Crystal; Space group; Case; Theory; Mean atomic volume [Å^3/atom]
Sc6NiRu2Ir3; C2/m; -; HSE06; 16.2
orthorhombic CdZn2S2Se; Imm2; -; HSE06; 22.7
GaAl2P2Sb; Imm2; -; PET-OMat-S (machine-learned potential); 23.7
monoclinic Cd2Sn2As2BiSb; C2; at 2 GPa; LDA; 29.7